First-principles data

IrPtZnGa (Pmmm, #47) by DFT (r2SCAN) => states at the Fermi level 0.27 per eV per atom
ScZr3Ru4 (Pmmm, #47) by DFT (r2SCAN) => states at the Fermi level 0.25 per eV per atom
C10H10Br2Cl4N2O2U (C2/m, #12) by r2SCAN+rVV10 => mean Bader basin volume (Cl) 31.8 Å³
Ba3ZrF10 (Cmcm, #63) by DFT (r2SCAN) => electrons per atom (filled shells, Ba 5p) 5.9, band centre from the valence band top (filled shells, Ba 5p) -8.31 eV, electrons per atom (filled shells, Zr 4d) 1.5, band centre from the valence band top (filled shells, Zr 4d) -2.63 eV, electrons per atom (filled shells, F 2p) 5.7, band centre from the valence band top (filled shells, F 2p) -1.21 eV
LaCoIr (C2/m, #12) by DFT (r2SCAN) => elastic constant (C11) 201 GPa, elastic constant (C12) 131 GPa, elastic constant (C13) 88.3 GPa, elastic constant (C22) 207 GPa, elastic constant (C23) 88.7 GPa, elastic constant (C33) 163 GPa
HfZrTiNi3PdAs4 (Pm, #6) by DFT (r2SCAN) => quadrupole coupling size (Zr) 24.0 MHz, highest NQR line (Zr) 6.58 MHz, field gradient Vzz (Ti) -1.82 ×10²¹ V/m², field gradient's asymmetry (Ti) 0.71, quadrupole coupling size (Ti) 10.9 MHz, highest NQR line (Ti) 2.20 MHz
Ca2CuO2Br2 (I4/mmm, #139) by r2SCAN+U+rVV10 => field gradient Vzz (Ca) 0.74 ×10²¹ V/m², field gradient's asymmetry (Ca) 0.00, quadrupole coupling size (Ca) 0.734 MHz, highest NQR line (Ca) 0.157 MHz, field gradient Vzz (Cu) -8.98 ×10²¹ V/m², field gradient's asymmetry (Cu) 0.00
Sc2TiS4 (C2/m, #12) by hybrid DFT (HSE06) => theoretical least direct gap 1.45 eV
tundrite-(Ce) (Na2Ce2TiSiO6(CO3)2) by r2SCAN+U => mean Bader charge (Na) 0.90 e, mean Bader charge (Ce) 2.25 e, mean Bader charge (Ti) 2.41 e, mean Bader charge (Si) 3.30 e, mean Bader charge (C) 2.36 e, mean Bader charge (O) -1.39 e
Na2Pb3PuS6 (C2/m) by hybrid DFT (HSE06) => theoretical least direct gap 1.39 eV
LaPtAu11 (C2/m, #12) by DFT (r2SCAN) => interband ε2 (0.5 eV) 78, interband ε2 (0.75 eV) 54, interband ε2 (1 eV) 42, interband ε2 (1.25 eV) 32, interband ε2 (1.5 eV) 22, interband ε2 (2 eV) 17
NiGa2VO6 (C2/c) by r2SCAN+U => bulk modulus 176 GPa
Mg5RhAu2 (Pbam) by DFT (r2SCAN) => permittivity at 633 nm (ε1) -14, permittivity at 633 nm (ε2) 16
Ru2TiGe (P4/mmm, #123) by DFT (r2SCAN) => sunlight absorbed by an opaque piece 46 %, daylight through a 10 nm film 15 %, width of hyperbolic range 0.00 eV, mean interband ε2 from 800 to 2500 nm 19
Er2Co3Ga9 (Cmcm, #63) by DFT (r2SCAN) => energy of formation -0.46 eV per atom
ScCoRuSi2 (I-4m2, #119) by DFT (r2SCAN) => field gradient Vzz (Sc) -2.58 ×10²¹ V/m², field gradient's asymmetry (Sc) 0.00, quadrupole coupling size (Sc) 13.7 MHz, highest NQR line (Sc) 2.94 MHz, field gradient Vzz (Co) 0.88 ×10²¹ V/m², field gradient's asymmetry (Co) 0.00